Calculated properties

Calculations on triclinic C$_{45}$H$_{27}$EuO$_{6}$ (#1) with r2SCAN+rVV10 yield a g(E$_{F}$) of 0.13 per eV per atom.

Calculations on tetragonal TaNb$_{2}$Ir$_{3}$ (#123) with DFT (r2SCAN) yield a g(E$_{F}$) of 0.73 per eV per atom.

With DFT (r2SCAN), we obtain for monoclinic Pd$_{7}$Bi$_{2}$Se$_{2}$ (#12) a g(E$_{F}$) of 0.38 per eV per atom.

Calculations on orthorhombic ZrMnFe (#38) with DFT (r2SCAN) yield a g(E$_{F}$) of 0.60 per eV per atom.